DFT results

MgTlO6I (P312), under 12 GPa; HSE06; volumetric strain: -7.177 %
Mg3Zn2O5 (I4/mmm), at 3 GPa; r2SCAN; volumetric strain: -1.591 %
TiNbWAl (P4mm), at 7.5 GPa; r2SCAN; volumetric strain: -4.049 %
RaSnF6 (R-3), under 6 GPa; r2SCAN; volumetric strain: -10.14 %
InAlO3 (R3m), under 3 GPa; r2SCAN; volumetric strain: -1.395 %
BaBi2ZrO6 (R-3), under 1.5 GPa; r2SCAN; volumetric strain: -2.305 %
Ba3FeBi2O9 (P-3m1), under 1.5 GPa; r2SCAN; volumetric strain: -1.085 %
YZnGa (P63mc), under 8 GPa; r2SCAN; volumetric strain: -8.074 %
MoBr6 (P-31m), under 3 GPa; r²SCAN+D3(BJ); volumetric strain: -11.20 %
Al4TeSeS2 (R3m), at 2 GPa; r²SCAN+D3(BJ); volumetric strain: -5.545 %
GaAlAsSb (P3m1), at 4 GPa; r2SCAN; volumetric strain: -5.424 %
ZrGaAl2 (I4/mmm), at 15 GPa; r2SCAN; volumetric strain: -10.31 %
In4PAsSb2 (R3m), at 1 GPa; r2SCAN; volumetric strain: -1.862 %
CsZn4BiAs2 (P4/mmm), under 1 GPa; r2SCAN; volumetric strain: -2.795 %
PdNi2Sn4 (R-3m), under 8 GPa; r2SCAN; volumetric strain: -6.009 %
MoRu2Ni (P-6m2), under 4.5 GPa; r2SCAN; volumetric strain: -1.562 %